Task: estimate the r²SCAN result for a Zn atom (bonded to 4 O; 3.74 Å from the defect) at interstitial H (charge -1; as a hydroxyl; nearest metals Ga at 2.4 Å, Zn at 2.6 Å, In at 2.8 Å, Zn at 3.3 Å and Zn at 3.4 Å) in low-density a-InGaZnO$_4$ (ρ = 4.75 g/cm³) (remark: such values missed their lab check; a learned potential made the glass; metals trap two of the electrons, and in HSE06 such forms are almost never as stable as charge +1; includes a lasting rearrangement of the glass).
Answer: quadrupole coupling C_Q of ⁶⁷Zn -9.3 MHz and field-gradient asymmetry η 0.72

Task: estimate the r²SCAN result for a Zn atom (bonded to 4 O; 2.87 Å from the defect) at an O vacancy holding one H (charge -1; as H on metal; the missing O was bonded to 1 In and 2 Zn; nearest metals Zn at 1.9 Å, Zn at 2.3 Å, Zn at 2.9 Å, In at 2.9 Å and Zn at 3.3 Å) in amorphous InGaZnO_x (In/Ga/Zn molar ratio 1/1/2) (remark: such values missed their lab check; a learned potential made the glass; it may ionize in a larger cell; metals trap two of the electrons, and in HSE06 such forms are almost never as stable as charge +1; includes a lasting rearrangement of the glass).
Answer: quadrupole coupling C_Q of ⁶⁷Zn -11.7 MHz and field-gradient asymmetry η 0.69

Task: estimate the HSE06 on r²SCAN geometries result for a Zn atom (bonded to 4 O; 3.71 Å from the defect) at an O vacancy (charge 0; the missing O was bonded to 4 Zn; nearest metals Zn at 1.6 Å, Zn at 1.7 Å, Zn at 1.7 Å, Zn at 1.9 Å and Zn at 3.7 Å) in amorphous gallium zinc oxide with an atomic Ga:Zn ratio of 1:5 (remark: such values missed their lab check; a learned potential made the glass).
Answer: quadrupole coupling C_Q of ⁶⁷Zn 30.6 MHz